First-principles data

SevenNet-l3i5 (machine-learned potential) predicts that intermetallic VCu2Ni (I-4m2) (remark: doubtful: the cell and its end members may not have kept one structure) has a formation energy referenced to the I4/mmm phases of VNi3 and VCu3 of -13.84 meV atom⁻¹.